a free-standing (100) film of 8 cation layers cut from antipolar orthorhombic (Pbca) HfO2, indexed on a 10.0 × 5.2 × 5.0 Å cell, bare | r2SCAN+rVV10 (remark: not checked against measurements; the k-mesh can miss a band edge) | depth of the bulk conduction band minimum below the mean vacuum level of the two faces: 3.05 eV